Simulation summary

Task: estimate the Tersoff (force field) result for zincblende GaN (-1.2% biaxial strain parallel to (110)).
Answer: lowest zone-center optical phonon frequency (negative if imaginary) 800.7 1/cm

Task: estimate the GFN1-xTB (tight binding) result for ReMo2WS8 (Pmm2, no. 25) (remark: doubtful: it relaxed to a cell whose proportions differ from the given one's by over 8%).
Answer: lowest zone-center optical phonon frequency (negative if imaginary) 19.57 1/cm